crystal; space group; system; theory; remark; result
TiTa2NbCo8; Pmm2; -; r2SCAN meta-GGA; -; "N(E) within ~0.4 eV of E_F 1.073 states/eV per atom; DOS spin polarization near E_F 1.13 %; largest single-site spin moment (m_max) 1.561 Bohr magnetons"
NiAuSnSb; P3m1; Cd_Sn, sublattice concentration 1/9; r2SCAN meta-GGA; -; N(E) within ~0.4 eV of E_F 0.431 states/eV per atom
Hf4SiN3; P63/mmc; neutral He_i, 64-site supercell, all Δμ = 0 relative to the elemental phases; DFT (PBEsol); -; E_form 3.0 eV
Ba4In4AsP3; Pm; -; DFT (PBEsol); -; calculated band gap E_g 0.0 eV
K2PdF3Br; Amm2; -; r²SCAN+D3(BJ); doubtful; hole conductivity effective mass (directional harmonic mean) 1.499 mₑ
FrLiHgSe2; I-4m2; -; DFT (PBEsol); -; "hole conductivity effective mass (directional harmonic mean) 0.297 mₑ; Hill shear modulus 15.00 GPa; polycrystalline Young's modulus (Hill) 37.53 GPa; elastic tensor component C11 54.61 GPa; elastic tensor component C12 10.35 GPa"
YSeS; P1; -; SevenNet-0+D3(BJ) (machine-learned potential); -; "Hill shear modulus 18.53 GPa; polycrystalline Young's modulus (Hill) 50.63 GPa; energy of mixing ΔE_mix (reference states: YS2 and YSe2, both in space group C2/m) 14.47 meV per atom; Hill-averaged Poisson ratio 0.366; longitudinal wave speed c_L in a polycrystal 4.389 km/s; v_t (polycrystal) 2.019 km/s"
Ti3Ru2Fe; P4/mmm; -; DFT (PBEsol); -; "Hill shear modulus 106.3 GPa; polycrystalline Young's modulus (Hill) 275.5 GPa; elastic tensor component C11 429.4 GPa; elastic tensor component C12 123.6 GPa; elastic tensor component C13 120.9 GPa; elastic tensor component C33 432.1 GPa"
Cu4La3SbO4S2Se2; I4mm; -; SevenNet-l3i5+D3(BJ) (machine-learned potential); -; "v_t (polycrystal) 2.389 km/s; θ_D from elastic constants 311.5 K"
BaPd2Ga(10-10) slab; P63/mmc; slab thickness = 7.6 Å; mBEEF; -; workfunction 3.1 eV
Zn2SSe; Cm; Te_S (site 1 of 3), sublattice concentration 1/9; SevenNet-l3i5 (machine-learned potential); -; ΔE_sub 0.8 eV
Co7Ge3Si; P3m1; Fe_Co (next to 6 Co, 2 Ge and 3 Si), sublattice concentration 1/21; r2SCAN meta-GGA; -; "net spin magnetic moment per cell 19.73 Bohr magnetons; largest single-site spin moment (m_max) 2.341 Bohr magnetons"
A15 Nb3Pt; Pm-3n; -; MS-PBEl; -; N(E) within ~0.4 eV of E_F 1.081 states/eV per atom
magnesium iodide; P3m1; -; rVV10; -; hole conductivity effective mass (directional harmonic mean) 0.599 mₑ
In2GaAl2Sb5; I-4m2; (100) surface, 4.5 Å film; DFT (PBEsol); -; IP 4.8 eV
MgCe2Ni2; P4/mbm; -; PBEsol+SOC; -; N(E) within ~0.2 eV of E_F 1.956 states/eV per atom
technetium tribromide; Pmmn; neutral V_Br (site 1 of 4), 32-atom simulation cell; rVV10; -; N(E) within ~0.4 eV of E_F 0.974 states/eV per atom
GeSi7; C2/m; -; SCAN; -; N(E) within ~0.4 eV of E_F 0.437 states/eV per atom
NbRhNi; Amm2; -; r²SCAN+rVV10; -; N(E) within ~0.4 eV of E_F 0.663 states/eV per atom
Mg8YAg4; C2/m; neutral Mg-on-Ag antisite, 26-atom cell; r2SCAN meta-GGA; -; "mean outward displacement of first-shell atoms from the defect site 0.048 Å; greatest distance moved by any host atom 0.079 Å"
Ir3InAl2; P4/mmm; neutral Ir_Al, 24-atom simulation cell; r2SCAN meta-GGA; -; N(E) within ~0.4 eV of E_F 0.338 states/eV per atom
Ti4InSnC2; P-6m2; -; DFT-LDA; doubtful: it includes the strain energy of another functional's geometry; E_form -0.8 eV atom⁻¹
CoPtCu2; P4mm; Al_Pt, sublattice concentration 1/8; r2SCAN meta-GGA; -; "lattice parameter along the a axis 2.641 Å; c lattice constant 7.112 Å; mean dopant–neighbour distance over the 12 closest atoms 2.622 Å; relative change in volume per atom -0.325 %"
Ru3CoNi2Al6; Amm2; Pd_Ru (next to 8 Al, 2 Co, 1 Ni and 3 Ru), sublattice concentration 1/6; WC; -; N(E) within ~0.4 eV of E_F 0.396 states/eV per atom
TaNb4Mn5(110) slab; P4/mmm; slab thickness = 8.6 Å; DFT (PBEsol); -; "N(E) within ~0.2 eV of E_F 0.901 states/eV per atom; DOS spin polarization near E_F -19.38 %; largest single-site spin moment (m_max) 1.411 Bohr magnetons"
TiMo; Pmmn; neutral Mo vacancy (8-fold site), 32-atom cell; HSE06 hybrid DFT; -; N(E) within ~0.4 eV of E_F 0.701 states/eV per atom
TaAu5; P4/mmm; -; EAM (force field); doubtful: it relaxed to a cell whose proportions differ from the given one's by over 8%; "elastic tensor component C11 232.3 GPa; elastic tensor component C12 99.74 GPa; elastic tensor component C13 141.2 GPa; elastic tensor component C33 170.9 GPa; elastic tensor component C44 35.00 GPa"
Zr4CuC2N; R-3m; (11-20) surface, 8.2 Å film; DFT (PBEsol); -; surface energy 2.6 J m-2
MgCdZnTe3(010) slab; Cm; slab thickness = 4.5 Å; r2SCAN meta-GGA; -; CBM depth below vacuum 3.0 eV
lithia(001) slab; P42/mnm; slab thickness = 4.6 Å; r2SCAN meta-GGA; -; CBM depth below vacuum 1.8 eV
YWO4(010) slab; Cmmm; slab thickness = 6.9 Å; r2SCAN meta-GGA; -; workfunction 3.8 eV
hexagonal YGaO3; P63cm; Cu_Ga, sublattice concentration 1/6; HSE06 hybrid DFT; -; "lattice parameter along the a axis 6.074 Å; c lattice constant 11.49 Å; mean dopant–neighbour distance over the 5 closest atoms 1.982 Å; relative change in volume per atom -0.091 %"